DFT results

Task: estimate the PBE result for Mn2PdNi5 (space group Pmmm).
Answer: magnetic moment 1.20 μ_B/atom

Q: What does PBEsol give for Cu2NiSe3 (space group P-6m2)?
A: The magnetic moment is 0.02 μ_B/atom.

Q: What does PBE give for AlCo (space group Pm-3m) (on the lattice of HfCo)?
A: The magnetic moment is 0.20 μ_B/atom.

Q: What does vdW-DF give for La2CoTiO6 (space group P4/mmm) (remark: doubtful)?
A: The magnetic moment is 0.07 μ_B/atom.

Q: What does PBEsol give for hexagonal Ce3Al?
A: The magnetic moment is 0.31 μ_B/atom.

Q: What does PBEsol give for Ti5Cr2N7 (space group C2/m) (C2/m order with 33% unlike pairs)?
A: The magnetic moment is 0.26 μ_B/atom.

Q: What does r²SCAN+rVV10 give for a two-dimensional (2D) nanosheet of VWSe4?
A: The magnetic moment is 0.16 μ_B/atom.

Q: What does PBEsol give for Fe4Ni3 (space group Immm)?
A: The magnetic moment is 1.72 μ_B/atom.

Task: estimate the MS2 result for NaLiFe2Bi2 (space group P4mm).
Answer: magnetic moment 0.69 μ_B/atom

Task: estimate the PBEsol result for Fe2CoPd5 (space group P4/mmm) (-1.5% biaxial strain in the (100) plane).
Answer: magnetic moment 1.21 μ_B/atom

Q: What does WC give for CoFe (space group P-6m2) (-1% biaxial strain in the (0001) plane)?
A: The magnetic moment is 1.93 μ_B/atom.
Experimentally, unstrained CoFe (ordered CsCl type, Pm-3m) has a saturation moment per atom of 2.5 μB (298 K, atomically ordered, approximate value).

Task: estimate the PBE result for Ru2CoNi (space group P4/mmm) (on the lattice of Fe2CoNi).
Answer: magnetic moment 0.46 μ_B/atom

Task: estimate the r²SCAN result for Zr2Fe3Ge (space group P63/mmc) (-2.4% biaxial strain in the (0001) plane).
Answer: magnetic moment 0.73 μ_B/atom

Q: What does PBEsol give for Fe3CoPd4Ni4 (space group Pmm2) (-1.6% biaxial strain in the (001) plane)?
A: The magnetic moment is 1.19 μ_B/atom.

Task: estimate the PBEsol result for EuZn3 (space group Fm-3m) (on the lattice of EuAu3).
Answer: magnetic moment 1.72 μ_B/atom

Task: estimate the SCAN result for NaTiNBr (space group R3m) (+1.5% biaxial strain in the (0001) plane).
Answer: magnetic moment 0.25 μ_B/atom

Task: estimate the PBEsol result for WCo (space group P-6m2) (on the lattice of WRu).
Answer: magnetic moment 0.35 μ_B/atom

Q: What does PBE give for CrVO4-type FePO4 (+1% biaxial strain in the (001) plane)?
A: The magnetic moment is 0.81 μ_B/atom.

Q: What does r²SCAN+rVV10 give for TiPtSe2Te2 (space group P-3m1) (at 2 GPa)?
A: The magnetic moment is 0.05 μ_B/atom.

Task: estimate the r²SCAN result for CoGaF5 (space group Cmcm).
Answer: magnetic moment 0.00 μ_B/atom

Q: What does LDA give for CoPt2Ni (space group Cmmm)?
A: The magnetic moment is 0.79 μ_B/atom.

Q: What does HSE03 give for ZnCdCuO3 (space group P4mm) (remark: doubtful: a missing or small moment may come from starting with too little spin, or none)?
A: The magnetic moment is 0.00 μ_B/atom.

Q: What does PBE give for HfNbFe4 (space group F-43m)?
A: The magnetic moment is 0.97 μ_B/atom.

Task: estimate the AM05 result for Mn2Co2N (space group P4/mmm).
Answer: magnetic moment 1.27 μ_B/atom

Q: What does PBEsol give for MgMnSc2 (space group Pmm2) (at 8 GPa)?
A: The magnetic moment is 0.43 μ_B/atom.

Task: estimate the r²SCAN result for Pb2CoMgO4 (space group P4/mmm).
Answer: magnetic moment 0.05 μ_B/atom

Task: estimate the PBE result for V3Se4 (space group C2/m) (-1% biaxial strain in the (001) plane).
Answer: magnetic moment 0.28 μ_B/atom

Task: estimate the PBEsol result for Bi2MnFeO6 (space group R3) (-1.5% biaxial strain in the (0001) plane).
Answer: magnetic moment 0.70 μ_B/atom

Task: estimate the PBEsol result for cubic CaRuO3 (on the lattice of SrRuO3).
Answer: magnetic moment 0.37 μ_B/atom

Task: estimate the PBE result for TiF (space group P63mc) (at 10 GPa).
Answer: magnetic moment 0.42 μ_B/atom

Q: What does PBE give for a two-dimensional (2D) nanosheet of TiVSe2Te2 (-1% biaxial strain in its plane)?
A: The magnetic moment is 0.21 μ_B/atom.

Q: What does PBE+U give for MgAu2CrF7 (space group Imma)?
A: The magnetic moment is 0.27 μ_B/atom.